First-principles data

DFT-PBEsol gives trigonal magnesium cadmium zinc selenide (MgCdZn4Se6) [P3m1] a density ρ of 5.039 g/cc, a mean nearest-neighbour distance of 2.467 Å, a unit-cell edge length a of 4.060 Å, a length of lattice vector c of 20.13 Å and a mean distance between the selenium site and the 4 closest atoms of 2.498 Å. r2SCAN+D3(BJ) predicts that rhombohedral In2SSe2 [R3m] has a density ρ of 5.720 g/cc, a mean nearest-neighbour distance of 2.653 Å, a unit-cell edge length a of 3.904 Å, a length of lattice vector c of 27.69 Å and a mean distance between the indium site and the 6 closest atoms of 2.756 Å. DFT-HSE06 gives orthorhombic Sc2ZrNiCu2Ga3 [Imm2] a calculated energy gap of 0.00 eV. MACE-MPA-0 (machine-learned potential) predicts that triclinic CsB3S5 [P1] (uniaxial [100] strain of +3%, laterally clamped) has a strain energy per atom of 3.892 meV/atom and a uniaxial tensile stress (negative in compression) of 1.644 GPa. rVV10 predicts that Sn3Ge3Cl16 [P1] (+1.5% uniaxial strain along [100]) has a calculated energy gap of 1.29 eV. r2SCAN+rVV10 gives trigonal NbSnS2Se2 [P-3m1] a N(E) within ~0.2 eV of E_F of 0.360 states/eV per atom. DFT-HSE06 gives zinc-blende MgSe [F-43m] (+2.25% shear strain between [001] and [110]) an average electron effective mass of 0.20 m0. DFT (LDA) predicts that rocksaline MgMoN2 has a hole effective mass (harmonic mean over directions) of 0.411 m0. TPSS gives trigonal Cs3Cl2Br [P-3m1] (remark: doubtful) a hole effective mass (harmonic mean over directions) of 3.462 m0. DFT-HSE06 predicts that monoclinic Cd4HgS4Te [Cm] (under biaxial strain of -0.8% in the (001) plane) has a unit-cell edge length a of 14.01 Å, a length of lattice vector b of 4.236 Å, a length of lattice vector c of 10.46 Å, a density ρ of 5.538 g/cc, a mean nearest-neighbour distance of 2.576 Å and a shortest center-to-vertex distance in the S coordination polyhedron of 2.543 Å. DFT-PBEsol gives tetragonal ScPtCo2 intermetallic [P4/mmm] (remark: doubtful: it relaxed to a cell whose proportions differ from the given one's by over 8%) a bulk modulus of 181 GPa. DFT-PBEsol predicts that Cs2NaFeBr6 [Fm-3m] (remark: not the ground state; doubtful) has an average electron effective mass of 2.24 m0. MS-PBEl gives monoclinic La3Ru2Ga3 intermetallic [C2/m] (remark: doubtful: it includes the strain energy of another functional's geometry) an E_f of -0.51 eV atom⁻¹. optB88-vdW predicts that Ba2AgAu4Sb3 [P-4m2] (+0.75% uniaxial strain along [110]) has a calculated energy gap of 0.00 eV. HSE06+D3 predicts that β-oxygen (remark: doubtful: two programs disagree under rVV10) has a volume per atom of 19.1 Å³/atom. DFT-PBEsol gives Li3TaSe4 [I-42m] a volume per atom of 24.6 Å³/atom. DFT-r2SCAN predicts that Cs4Pb4I3Cl9 [Pm] (+3% biaxial strain in the (100) plane, other dimensions held) has a mean nearest-neighbour distance of 3.052 Å, a shortest center-to-vertex distance in the Pb coordination polyhedron of 2.717 Å and a maximum distance from Pb to its first-shell neighbors of 3.486 Å. HISS gives tetragonal Nb3In intermetallic [P4/mmm] an elastic stiffness coefficient c33 of 221.5 GPa, an elastic stiffness coefficient c44 of 69.59 GPa, a Hill-averaged Poisson ratio of 0.311, a speed of sound (longitudinal, polycrystalline) of 5.413 km s⁻¹, a shear sound speed (polycrystalline) of 2.835 km s⁻¹ and a θ_D^el of 356.3 K. DFT-HSE06 predicts that tetragonal barium manganese platinum nitride (Ba2MnPtN) [P4/mmm] (under 4 GPa) has a calculated energy gap of 0.00 eV. DFT-PBEsol predicts that rhombohedral Mg2LaSbO6 [R3] has a static relative permittivity of 14.4. DFT-r2SCAN gives orthorhombic Ta5CoRu5Pt intermetallic [Imm2] a unit-cell edge length a of 4.276 Å, a length of lattice vector b of 12.79 Å, a length of lattice vector c of 6.682 Å, a density ρ of 15.13 g/cc, a mean nearest-neighbour distance of 2.622 Å and a shortest center-to-vertex distance in the Ru coordination polyhedron of 2.626 Å. rSCAN predicts that tetragonal chromium rhodium germanide (CrRh2Ge) [I4/mmm] has a calculated energy gap of 0.00 eV. MS2 gives trigonal strontium magnesium selenide (Sr2MgSe3) [P-3m1] (same cell size and shape as Sr2MgS3) a hole effective mass (harmonic mean over directions) of 0.414 m0. DD-r2SCANH predicts that tetragonal magnesium copper aluminum selenide (Mg2CuAlSe4) [I-42m] has a calculated lowest direct band-gap energy E_dir of 3.088 eV. DFT (LDA) predicts that hexagonal vanadium-gallium [P6_3/mmc] has a wavenumber of the lowest-lying optical phonon at the Brillouin zone centre (negative if imaginary) of -187.0 cm^-1. DFT-r2SCAN predicts that LuInSn2 [P4/nmm] has a N(E) within ~0.2 eV of E_F of 0.393 states/eV per atom. WC predicts that cubic TaFe intermetallic [Pm-3m] (all spins aligned parallel) has a volume per atom of 14.0 Å³/atom. mBEEF gives BaVS3 [Pm-3m] (at 4 GPa) (remark: doubtful) a net magnetization of 0.20 μB per atom. MACE-MPA-0 (machine-learned potential) predicts that monoclinic cadmium manganese sulfide (CdMnS2) [Cm] (under biaxial strain of -1% in the (100) plane) has a strain energy per atom of 1.167 meV/atom and an average in-plane stress (tensile positive) of -0.768 GPa. SevenNet-0 (machine-learned potential) gives monoclinic CoMn2Ni6 intermetallic [C2/m] a wavenumber of the lowest-lying optical phonon at the Brillouin zone centre (negative if imaginary) of 128.6 cm^-1. SevenNet-l3i5 (machine-learned potential) gives Ag2CaSnO4 [P2/m] a wavenumber of the lowest-lying optical phonon at the Brillouin zone centre (negative if imaginary) of 15.46 cm^-1. DFT-PBEsol gives tetragonal Pb2Cd2S3Se [P4/mmm] a N(E) within ~0.2 eV of E_F of 0.141 states/eV per atom.